compound, space group, theory, atomic volume [A^3/atom]
Mo4W9Sc6Li2Na, P4/mmm, r2SCAN meta-GGA, 19.4